| compound | space group | case | functional | remark | result |
|---|---|---|---|---|---|
| hafnium germanate | P2/c, #13 | - | SCAN | doubtful | m$_h$* (harmonic average over directions) 2.565 m₀ |
| YScAlN3 | P3m1 | neutral Al-on-Y antisite, 24-atom cell, from the pure elements | PBEsol | - | defect formation enthalpy ΔH$_f$ 1.47 eV |
| LaIn$_3$ | Pm-3m, #221 | (111) surface, 5.5 Å slab | PBE | - | vacuum work function 3.36 eV |
| MgCd$_4$HgSe$_4$S$_2$ | Cm, #8 | - | LAK | - | average electron effective mass 0.15 m₀ |
| ZrTi$_2$N$_3$ | C2/m, #12 | - | PBE | - | cell parameter a 5.369 Å; b-axis lattice constant 9.300 Å; c-axis length 3.094 Å |
| Sc$_2$TaNbO$_8$ | P2, #3 | - | MACE-MPA-0 (machine-learned potential) | - | shear modulus (VRH average) 65.39 GPa; isotropic Young's modulus in the Voigt–Reuss–Hill (VRH) scheme 172.9 GPa; Hill-averaged Poisson ratio 0.322; aggregate compressional wave velocity V$_P$ 6.637 km/s; transverse elastic wave velocity in the polycrystal 3.398 km/s; Debye characteristic temperature from elastic data 494.8 K |
| Na$_3$Ag$_2$Cl$_5$ | Immm, #71 | neutral silver vacancy (V$_\text{Ag}$), cell size N$_{atoms}$ = 30 | PBEsol | - | mean outward displacement of first-shell atoms from the defect site 0.184 Å; largest atomic shift in the host crystal 0.282 Å |
| In$_2$GaAlN$_4$ | P3m1, #156 | neutral aluminum vacancy (V$_\text{Al}$), cell size N$_{atoms}$ = 32 | PBE0 | doubtful | calculated largest gap near E$_F$ 1.839 eV |